Computed values

| compound | space group | theory | remark | E_form [eV/atom] |
|---|---|---|---|---|
| MgSn₃S₄ | R3̄m, No. 166 | LAK | doubtful: it includes the strain energy of another functional's geometry | -0.60 |
| SrMnAlIn₂ | P4/mmm, No. 123 | PET-OMat-S (machine-learned potential) | not the ground state | -0.13 |
| ordered Hg₀.₈Zn₀.₂Se₀.₈Te₀.₂ | Imm2, No. 44 | PBEsol | - | -0.25 |
| BaSrMg5Cd5 | Pmmm | PET-OMat-S (machine-learned potential) | - | -0.20 |